Calculations on the CsRbBi2S4(100) surface (space group #5) (t_film = 19.6 Å) with PBEsol yield a VBM depth below vacuum of 4.74 eV. Calculations on a (0001)-cut slab of MoRu2 (≈13 Å thick, Ru → Co substitution at the outermost Ru sites) with HSE06 yield a calculated electronic band gap of 0.00 eV. With LDA, we obtain for MgCuSnS4 (space group #74) an electronic density of states near the Fermi level (within about 0.4 eV) of 0.661 states/eV per atom. Calculations on a Ga atom occupying a Zn lattice site (GaZn) in ordered Cd0.8Zn0.2O (space group #160) (site fraction 1/4) with vdW-DF3-opt2 (remark: doubtful: it includes the strain energy of another functional's geometry) yield a substitutional energy of -1.19 eV. Calculations on a sheet of ZrSnS3Se (space group Pmn21) (3 layers) with rVV10 (remark: doubtful) yield a VBM depth below vacuum of 6.36 eV. With PBEsol+DMFT, we obtain for MnCo2Ge (space group Fm-3m) a max. long-lived d moment (PM state) of 3.368 μ_B and a max. instantaneous d moment of 3.553 μ_B. Calculations on NiTaO4 (space group I41md) with PET-OMat-S (machine-learned potential) yield a compression modulus of 138 GPa. With r²SCAN0, we obtain for a neutral S interstitial in Cu2CdGeS2Te2 (space group Fmm2) (32-atom cell) a calculated largest eigenvalue gap in the neighborhood of the Fermi level of 1.677 eV and a calculated electronic gap between occupied and empty levels of 1.677 eV.